Formula  Space group  System  Method  Calculated electronic band gap [eV]  experimental value
KAgTe  P4/nmm  +1.5% [100] uniaxial strain, lateral dimensions fixed  HSE03  1.39  -
CdSc₂O₄  Fd3̄m  -  TPSS  2.99  -
rutile HfO₂  -  -3% axial strain in the [100] direction  GW (G₀W₀@PBE)  5.86  unstrained HfO2 (monoclinic, P21/c): band gap = 6.0 eV (approximate)
Cu2CdSnO4  C2/m  +1.5% biaxial strain in the (001) plane, other dimensions held  HSEsol  1.26  -
wurtzite CuCl  P6₃mc  (0001) plane strained biaxially by -1.5%  DFT-PBEsol  0.64  unstrained CuCl (F-43m): band gap = 3.3 eV (at the zone centre)
Cu2GaScO4  P-3m1  on the lattice of Cu2GaAlO4  DFT-PBE  1.34  -
AgGaSeTe  Cm  -2.4% axial strain in the [001] direction  WC  0.00  -
In3GaNSb3  Pmm2  -  HSE06+D3(BJ)  0.00  -